crystal; symmetry; method; result
Rh4Ir3Cu; C2/m; r2SCAN; "zz component of the Cu electric-field-gradient tensor in its principal axis system -0.86 ×10²¹ V/m²; asymmetry parameter η of the Cu EFG tensor 0.81; size of the Cu NMR quadrupolar coupling CQ 4.57 MHz; highest ν_NQR(Cu) 2.53 MHz"
La5PdBi2; Pnma; r2SCAN+rVV10; "zz component of the Pd electric-field-gradient tensor in its principal axis system 7.60 ×10²¹ V/m²; asymmetry parameter η of the Pd EFG tensor 0.81; size of the Pd NMR quadrupolar coupling CQ 121 MHz; highest ν_NQR(Pd) 33.1 MHz; zz component of the Bi electric-field-gradient tensor in its principal axis system -14.3 ×10²¹ V/m²; asymmetry parameter η of the Bi EFG tensor 0.22"
Rh13Al2; P-1, no. 2; r2SCAN; "zz component of the Al electric-field-gradient tensor in its principal axis system 0.53 ×10²¹ V/m²; asymmetry parameter η of the Al EFG tensor 0.64; size of the Al NMR quadrupolar coupling CQ 1.86 MHz; highest ν_NQR(Al) 0.523 MHz"
Y4GeAsTe2; P2/m, no. 10; r2SCAN+rVV10; "zz component of the Ge electric-field-gradient tensor in its principal axis system 0.92 ×10²¹ V/m²; asymmetry parameter η of the Ge EFG tensor 0.36; size of the Ge NMR quadrupolar coupling CQ 4.38 MHz; highest ν_NQR(Ge) 0.722 MHz; zz component of the As electric-field-gradient tensor in its principal axis system 1.01 ×10²¹ V/m²; asymmetry parameter η of the As EFG tensor 0.90"
Tl2ScPuSe4; P2/m, no. 10; r2SCAN+rVV10; "zz component of the Sc electric-field-gradient tensor in its principal axis system 0.56 ×10²¹ V/m²; asymmetry parameter η of the Sc EFG tensor 0.85; size of the Sc NMR quadrupolar coupling CQ 2.96 MHz; highest ν_NQR(Sc) 0.585 MHz"
K2HgHCl5; Cmc2_1, no. 36; r2SCAN+rVV10; "zz component of the H electric-field-gradient tensor in its principal axis system 1.09 ×10²¹ V/m²; asymmetry parameter η of the H EFG tensor 0.04; size of the H NMR quadrupolar coupling CQ 0.076 MHz; highest ν_NQR(H) 0.057 MHz"
Sc2ZrCu9; R-3m; r2SCAN; "zz component of the Sc electric-field-gradient tensor in its principal axis system -0.42 ×10²¹ V/m²; asymmetry parameter η of the Sc EFG tensor 0.00; size of the Sc NMR quadrupolar coupling CQ 2.23 MHz; highest ν_NQR(Sc) 0.477 MHz; zz component of the Zr electric-field-gradient tensor in its principal axis system 5.45 ×10²¹ V/m²; asymmetry parameter η of the Zr EFG tensor 0.00"
MnSnVF6; P-31c; r2SCAN+U; "zz component of the Mn electric-field-gradient tensor in its principal axis system 1.59 ×10²¹ V/m²; asymmetry parameter η of the Mn EFG tensor 0.00; size of the Mn NMR quadrupolar coupling CQ 12.7 MHz; highest ν_NQR(Mn) 3.80 MHz; zz component of the Sn electric-field-gradient tensor in its principal axis system -1.11 ×10²¹ V/m²; asymmetry parameter η of the Sn EFG tensor 0.00"
Ge3Te2Se; P-3m1, no. 164; r2SCAN+rVV10; "zz component of the Te electric-field-gradient tensor in its principal axis system 2.59 ×10²¹ V/m²; asymmetry parameter η of the Te EFG tensor 0.00; zz component of the Se electric-field-gradient tensor in its principal axis system -5.50 ×10²¹ V/m²; asymmetry parameter η of the Se EFG tensor 0.00"
C26H24Cl2CoN4O8; P-1, no. 2; r2SCAN+rVV10; "zz component of the Co electric-field-gradient tensor in its principal axis system -12.4 ×10²¹ V/m²; asymmetry parameter η of the Co EFG tensor 0.94; size of the Co NMR quadrupolar coupling CQ 126 MHz; highest ν_NQR(Co) 24.5 MHz; zz component of the Cl electric-field-gradient tensor in its principal axis system 34.6 ×10²¹ V/m²; asymmetry parameter η of the Cl EFG tensor 0.12"
BaVP; P4/nmm, no. 129; r2SCAN+rVV10; "zz component of the Ba electric-field-gradient tensor in its principal axis system -13.1 ×10²¹ V/m²; asymmetry parameter η of the Ba EFG tensor 0.00; size of the Ba NMR quadrupolar coupling CQ 74.5 MHz; highest ν_NQR(Ba) 37.3 MHz; zz component of the V electric-field-gradient tensor in its principal axis system 0.46 ×10²¹ V/m²; asymmetry parameter η of the V EFG tensor 0.00"
HgAu2Te2; C2/m, no. 12; r2SCAN+rVV10; "zz component of the Te electric-field-gradient tensor in its principal axis system 26.8 ×10²¹ V/m²; asymmetry parameter η of the Te EFG tensor 0.74"
Bi2NiRuO8; Cmmm; r2SCAN+U; "zz component of the Bi electric-field-gradient tensor in its principal axis system 20.2 ×10²¹ V/m²; asymmetry parameter η of the Bi EFG tensor 0.70; size of the Bi NMR quadrupolar coupling CQ 207 MHz; highest ν_NQR(Bi) 33.0 MHz; zz component of the Ni electric-field-gradient tensor in its principal axis system -5.96 ×10²¹ V/m²; asymmetry parameter η of the Ni EFG tensor 0.10"
Hf2S3; R-3, no. 148; r2SCAN; "zz component of the S electric-field-gradient tensor in its principal axis system -1.94 ×10²¹ V/m²; asymmetry parameter η of the S EFG tensor 0.53; size of the S NMR quadrupolar coupling CQ 3.26 MHz; highest ν_NQR(S) 1.70 MHz"
ScAgGe; Pnma, no. 62; r2SCAN; "zz component of the Ge electric-field-gradient tensor in its principal axis system 8.12 ×10²¹ V/m²; asymmetry parameter η of the Ge EFG tensor 0.19; size of the Ge NMR quadrupolar coupling CQ 38.5 MHz; highest ν_NQR(Ge) 6.39 MHz"
Rh6Zn5Sb; Immm, no. 71; r2SCAN; "zz component of the Sb electric-field-gradient tensor in its principal axis system -2.03 ×10²¹ V/m²; asymmetry parameter η of the Sb EFG tensor 0.29; size of the Sb NMR quadrupolar coupling CQ 26.7 MHz; highest ν_NQR(Sb) 7.88 MHz"
Rb2Mg2SeS2; C2/m; r2SCAN+rVV10; "zz component of the Rb electric-field-gradient tensor in its principal axis system 6.10 ×10²¹ V/m²; asymmetry parameter η of the Rb EFG tensor 0.56; size of the Rb NMR quadrupolar coupling CQ 19.7 MHz; highest ν_NQR(Rb) 10.3 MHz; zz component of the Mg electric-field-gradient tensor in its principal axis system 0.72 ×10²¹ V/m²; asymmetry parameter η of the Mg EFG tensor 0.62"
NaCdIn2; Cmcm, no. 63; r2SCAN; "zz component of the In electric-field-gradient tensor in its principal axis system -5.83 ×10²¹ V/m²; asymmetry parameter η of the In EFG tensor 0.06; size of the In NMR quadrupolar coupling CQ 109 MHz; highest ν_NQR(In) 18.1 MHz"
Ag2GaBO4; I-4, no. 82; r2SCAN; "zz component of the Ga electric-field-gradient tensor in its principal axis system -0.127 ×10²¹ V/m²; asymmetry parameter η of the Ga EFG tensor 0.00; size of the Ga NMR quadrupolar coupling CQ 0.527 MHz; highest ν_NQR(Ga) 0.264 MHz; zz component of the B electric-field-gradient tensor in its principal axis system 0.008 ×10²¹ V/m²; asymmetry parameter η of the B EFG tensor 0.00"
Ca2In6Ga; Cmmm; r2SCAN; "zz component of the Ca electric-field-gradient tensor in its principal axis system 0.19 ×10²¹ V/m²; asymmetry parameter η of the Ca EFG tensor 0.57; size of the Ca NMR quadrupolar coupling CQ 0.185 MHz; highest ν_NQR(Ca) 0.038 MHz; zz component of the Ga electric-field-gradient tensor in its principal axis system 0.46 ×10²¹ V/m²; asymmetry parameter η of the Ga EFG tensor 0.41"
Cu3O2F2; P2_1/c, no. 14; r2SCAN+U; "zz component of the O electric-field-gradient tensor in its principal axis system -2.48 ×10²¹ V/m²; asymmetry parameter η of the O EFG tensor 0.44; size of the O NMR quadrupolar coupling CQ 1.53 MHz; highest ν_NQR(O) 0.444 MHz; zz component of the F electric-field-gradient tensor in its principal axis system 5.26 ×10²¹ V/m²; asymmetry parameter η of the F EFG tensor 0.88"
BaNd2BeO5; P2_1/c, no. 14; r2SCAN; "zz component of the Ba electric-field-gradient tensor in its principal axis system 8.92 ×10²¹ V/m²; asymmetry parameter η of the Ba EFG tensor 0.43; size of the Ba NMR quadrupolar coupling CQ 50.9 MHz; highest ν_NQR(Ba) 26.2 MHz; zz component of the Be electric-field-gradient tensor in its principal axis system 0.185 ×10²¹ V/m²; asymmetry parameter η of the Be EFG tensor 0.84"
KEu2MoO6; C2/m, no. 12; r2SCAN; "zz component of the K electric-field-gradient tensor in its principal axis system 1.84 ×10²¹ V/m²; asymmetry parameter η of the K EFG tensor 0.54; size of the K NMR quadrupolar coupling CQ 2.68 MHz; highest ν_NQR(K) 1.40 MHz; zz component of the Mo electric-field-gradient tensor in its principal axis system 13.6 ×10²¹ V/m²; asymmetry parameter η of the Mo EFG tensor 0.06"
CrCoNiRh; Pmmm, no. 47; r2SCAN; "zz component of the Rh electric-field-gradient tensor in its principal axis system -3.35 ×10²¹ V/m²; asymmetry parameter η of the Rh EFG tensor 0.32"